Computed values

crystal & system & functional & remark & q(E$_F$ = E$_{VBM}$), 4H-SiC [e] & q(E$_F$ = E$_C$), 4H-SiC [e] \\
\hline
O vacancy with added F near the interface of SiO2 on the polar faces of 4H-SiC & 0.9 Å from interface 1 on the amorphous SiO$_2$ side, Si-face (0001) 4H-SiC/SiO$_2$ interface & HISS & one site in one model; shallow levels aren't counted; the passivant doesn't stay bonded at the defect & 1 & -1 \\